Simulation summary

At the LDA level, GeRu<sub>2</sub>SiY<sub>2</sub> (Pmn2<sub>1</sub>, no. 31) (+1.5% uniaxial strain along [100]) shows a computed band gap of 0.0 eV. According to PBE+SOC, germanium (Ge) (P6<sub>3</sub>/mmc, no. 194) (remark: doubtful) has a ⟨v<sub>F</sub>⟩ of 12.35 10⁵ m/s. At the SevenNet-l3i5 (machine-learned potential) level, ordered Cd<sub>0.5</sub>Hg<sub>0.5</sub>Se (R3m, no. 160) shows a V/N of 30 Å³ per atom. According to r2SCAN+D3(BJ), Al<sub>2</sub>Ga<sub>2</sub>GeO<sub>8</sub> (C2/m, no. 12) (at 1.5 GPa) has a computed smallest direct gap of 3.817 eV. At the GFN1-xTB (tight binding) level, In3Ga2As5 (I-4m2) (-1.5% biaxial strain in the (100) plane) shows a ΔE vs. the undeformed cell of 3.129 meV atom⁻¹ and an average in-plane normal stress (+ tensile, − compressive) of -1.292 GPa. At the r2SCAN level, As<sub>2</sub>GeOSi (Cc, no. 9) shows a hole effective mass m<sub>h</sub>* harmonically averaged over directions of 0.522 m0. At the PBE+D3(BJ) level, PtSSe<sub>3</sub>V (P3m1, no. 156) (-1.5% biaxial strain in the (0001) plane) shows a lattice strain perpendicular to the (0001) planes of 1.661 %. At the r2SCAN level, NiSn<sub>4</sub> (Ccce, no. 68) shows a formation energy per atom of 0.0 eV/atom. In experiments on Sb2Se3 (Pnma), the formation enthalpy is -128.7 kJ/mol, or -0.26678 eV/atom (298.15 K). At the PBE+D3(BJ) level, Sb2Se3 (Pnnm) shows a formation energy per atom of -0.2 eV/atom. According to PBE, AuInSn<sub>2</sub> (P-3m1, no. 164) has a compression modulus of 40 GPa. According to rSCAN, AsIn<sub>2</sub>P<sub>2</sub>Sc (P-6m2, no. 187) has an electronic density of states near the Fermi level (within about 0.2 eV) of 0.095 states/eV per atom. At the PBEsol level, KNaVF6 (F-43m) shows an electronic density of states near the Fermi level (within about 0.2 eV) of 0.818 states/eV per atom, a spin polarisation of the electronic states near the Fermi level of 100 % and a largest atomic spin magnetic moment of 0.953 μB. According to PBEsol, LiRh (P-6m2, no. 187) (-1% biaxial strain in the (0001) plane) (remark: without LO-TO splitting) has a maximum zone-center phonon frequency (no LO-TO splitting) of 438 cm-1. At the PET-MAD-S 1.6 (machine-learned potential) level, ordered SnS<sub>1.75</sub>Se<sub>0.25</sub> (R3m, no. 160) (-0.75% uniaxial strain along [1-100]) shows a V/N of 24 Å³ per atom. According to PBEsol, As<sub>3</sub>Mg<sub>2</sub>PPb<sub>2</sub> (R3m, no. 160) has a V/N of 28 Å³ per atom. At the PBEsol level, ordered GeS<sub>0.25</sub>Se<sub>0.75</sub> (P4/mmm, no. 123) shows a compression modulus of 68 GPa. At the SevenNet-0+D3(BJ) (machine-learned potential) level, Mo<sub>2</sub>Se<sub>7</sub>TeW<sub>2</sub> (P3m1, no. 156) (+1% biaxial strain in the (0001) plane) shows a ΔE vs. the undeformed cell of 2.716 meV atom⁻¹ and an average in-plane normal stress (+ tensile, − compressive) of 2.051 GPa. At the PET-OMat-S+D3(BJ) (machine-learned potential) level, ordered In<sub>0.25</sub>Ga<sub>0.75</sub>Te (P3m1, no. 156) (+2% uniaxial strain along [1-100]) shows a V/N of 31 Å³ per atom. At the SevenNet-l3i5 (machine-learned potential) level, AlCu<sub>3</sub>InO<sub>6</sub> (R3m, no. 160) shows a min. optical phonon freq. at Γ (imag. as negative) of 25.69 cm-1. At the LDA level, IrMn (P4/mmm, no. 123) shows a magnetic moment of 0.0 μB per atom. At the PET-MAD-S 1.6 (machine-learned potential) level, HfN<sub>3</sub>TiV (P-3m1, no. 164) (P-3m1 order with 33% unlike pairs) shows a polycrystalline shear wave velocity of 3.991 km s⁻¹ and a Θ<sub>D</sub> (elastic) of 614.4 K. At the PBE level, CuRh (Pmma, no. 51) shows a magnetic moment of 0.4 μB per atom. At the PBEsol level, O<sub>6</sub>Pb<sub>2</sub>SnZr (I4/m, no. 87) (at 16 GPa) shows a hole effective mass m<sub>h</sub>* harmonically averaged over directions of 0.750 m0. At the MACE-MPA-0 (machine-learned potential) level, AlO<sub>7</sub>ScSi<sub>2</sub> (C2, no. 5) (remark: without LO-TO splitting) shows a maximum zone-center phonon frequency (no LO-TO splitting) of 1053 cm-1.